Simulation summary

| compound | symmetry | case | functional | remark | result |
|---|---|---|---|---|---|
| α-cristobalite SiO2(101) with 4.9 OCH3 per nm² | - | etch step (*O)3Si(OCH3) + HF(g) + NH3(g) → (*O)3SiF + CH3OH(g) + NH3(g) (HF replacing OCH3, with NH3 as the proton's relay), 1.63 nm² cell | r²SCAN+rVV10 | not checked against measurements | co-adsorption energy of both molecules before reaction (negative if bound) -1.15 eV; reaction energy (from the separated reactants to the separated products) -0.28 eV; reaction energy (from the separated reactants to the adsorbed products, before desorption) -1.11 eV; desorption energy of both gaseous products 0.83 eV |
| gas-phase dissociation MoCp(OMe) → Mo(OMe) + Cp | - | - | CCSD(T)//ωB97X-D3(BJ) | not checked against measurements | bond dissociation energy at 0 K 4.39 eV |
| magnesium oxide MgO | Fm-3m | nitrogen-on-oxygen substitution neighboring an aluminum-on-magnesium substitution (NO–AlMg), charge +1, spin 1/2, about C2v symmetry, nucleus: O with 1 Al at 1.99 Å and 5 Mg at 2.10 to 2.24 Å, 2.81 Å from the atom with the most spin, mean of 4 alike | HSE | - | isotropic ¹⁷O hyperfine coupling a -1.85 MHz; axial ¹⁷O hyperfine coupling b (A∥ = a + 2b) -2.57 MHz; quadrupole coupling eQVzz/h of ¹⁷O -1.61 MHz; field-gradient asymmetry η 0.06; net spin on the atom (in its Voronoi cell) 0.012 electrons; net p spin on the atom (in its PAW sphere) 0.011 electrons |
| SiC | P6$_{3}$mc | vanadium replacing silicon at the carbon-core 90° Shockley partial basal dislocation, 4H polytype, Burgers vector 1/3⟨1-100⟩, line along ⟨11-20⟩, glide plane (0001), core structure: glide set, with the single-period reconstruction, one defect per 12.3 Å of line | r²SCAN | - | distance from V to its nearest atom (in the bulk, charge 0) 1.96 Å; Löwdin charge of V (in the bulk, charge 0) 1.13 e; Hirshfeld moment of V (in the bulk, charge 0) 0.92 μB; relaxation volume (in the bulk, charge 0) 3.9 Å³ |
| amorphous Si$_{3}$N$_{4}$ bearing fluorine and NH in a rearranged geometry | - | one impact of a neutral 50 eV Ar atom, incident at 55° from the normal, on a line that passes 0.90 Å from H 0.7 Å above the top and 0.89 Å from N at the top, slab at 0 K, depths below the host's highest atom, negative above it | r²SCAN molecular dynamics | one trajectory, not a mean; a learned potential made the glass | depth of the projectile (at 0.8 fs) -1.96 Å; depth of the projectile (at 5 fs) -1.58 Å; depth of the projectile (at 9.2 fs) -1.21 Å; depth of the projectile (at 13.4 fs) -0.84 Å; depth of the projectile (at 17.7 fs) -0.47 Å; depth of the projectile (at 21.9 fs) -0.13 Å |
| bare Ta(110) | - | reaction ZnEt* → Zn* + Et* (further dissociation; following ZnEt2 → ZnEt* + Et*; the grafted Zn is bonded to three Ta of the surface), 1.23 nm² cell | transition-state theory on RPBE//r²SCAN+rVV10 | not checked against measurements | log10 of the rate constant of crossing the barrier in s⁻¹ (100 °C) 1.7; log10 of the rate constant of crossing the barrier in s⁻¹ (200 °C) 3.9; log10 of the rate constant of crossing the barrier in s⁻¹ (300 °C) 5.3; log10 of the rate constant of crossing the barrier in s⁻¹ (400 °C) 6.3 |
| Pt(C$_{2}$H$_{5}$)F$_{5}$/Pt(111) adsorption system | - | - | rev-vdW-DF2 | - | shortest bond from adsorbate F to surface Pt 2.04 Å; Pt-C bond length within the adsorbate 2.05 Å; C-C bond length within the adsorbate 1.51 Å; longest Pt-F bond length within the adsorbate 2.28 Å |
| amorphous indium gallium zinc oxide with an atomic ratio of In:Ga:Zn = 1:3:6 | - | Zn atom (bonded to 4 O; 2.11 Å from the defect) at an O vacancy (charge +2; the missing O was bonded to 4 Zn; nearest metals Zn at 2.1 Å, Zn at 2.6 Å, Zn at 2.8 Å, Zn at 2.9 Å and Ga at 3.5 Å) | LAK on r²SCAN geometries | such values missed their lab check; a learned potential made the glass | quadrupole coupling C_Q of ⁶⁷Zn 30.4 MHz |